First-principles data

r2SCAN+D3(BJ) predicts that La4HF3Cl8 in Imm2 has a volume of 23.8 Å³/atom.

DFT (PBEsol) predicts that Cu2NiPd3 in P4/mmm, No. 123 has an elastic constant C13 of 188.6 GPa, an elastic constant C33 of 193.7 GPa, an elastic constant C44 of 121.8 GPa, a largest spin moment on one atom of 0.847 μB and a Poisson's ratio (Hill average) of 0.396.

DFT-LDA gives C3H5Sb3O8 in Cmc21, No. 36 a calculated band gap of 0.00 eV.

hybrid DFT (HSE06) gives Ag2AuNi3Pd3Sn6 in R3, No. 146 (-1% biaxial strain parallel to (10-10)) a density of states within about 0.4 eV of the Fermi level of 0.271 states/eV per atom, an energy relative to the unstrained cell of 1.757 meV/atom and a mean in-plane stress, positive in tension of -1.839 GPa.

rVV10 gives C16H14IN3Te2 in P1, No. 1 a volume of 12.3 Å³/atom.

PET-OMAD-S (machine-learned potential) predicts that Hf4TeS in Pmma has an energy relative to the P-6m2 order with 0% unlike pairs of 44.81 meV/atom.

PBEsol+D3(BJ) gives BaSb in Fm-3m, No. 225 a calculated band gap of 0.00 eV.

DFT (r2SCAN) predicts that Ti3Co4Pt in R-3m has a bulk modulus of 216 GPa.

hybrid DFT (HSE06) predicts that HgMg3Se3Te in Imm2, No. 44 has a density of 4.616 g/cm³, a mean distance to the nearest neighbour of 2.615 Å, a lattice constant a of 8.664 Å, a lattice constant b of 8.673 Å and a lattice constant c of 12.22 Å.

PET-OMat-S+D3(BJ) (machine-learned potential) predicts that Mo2SSe3 in P3m1, No. 156 (-1.5% biaxial strain parallel to (0001)) has a volume of 18.7 Å³/atom.

hybrid DFT (HSE06) gives Mn3Co3Ni2 in Immm (+1% biaxial strain in the (100) plane) a density of states within about 0.2 eV of the Fermi level of 0.201 states/eV per atom, a spin polarisation near the Fermi level of 1.04 % and a largest spin moment on one atom of 3.675 μB.

EV93 gives SiC in P3m1 (-2% uniaxial strain along [1-100]) a calculated band gap of 1.65 eV. Measurements on unstrained SiC (phase not stated) find a band gap of 2.3 eV (298 K, one of two polymorphs).